According to r2SCAN ΔSCF on r2SCAN+rVV10 geometries, a Cl atom (in C6H18Cl2GeSbSi2; bonded to Ge; accepting an H bond from O; one of 2 alike) of the adsorbed product of the step O-GeCl3* + Sb(SiMe3)3 → O-GeCl2(Sb(SiMe3)2)* + SiMe3Cl (earlier: GeCl4 binds at O-H and loses Cl as HCl) on (101) surface of α-cristobalite SiO2 with a single-silanol density of 4.9 nm⁻² (0.61 nm⁻² coverage) (remark: not checked against measurements; the product may have lower forms) has an initial-state part of the Cl 2p3/2 shift (relative to Cl bonded to Ge in gaseous GeCl4) of -0.32 eV.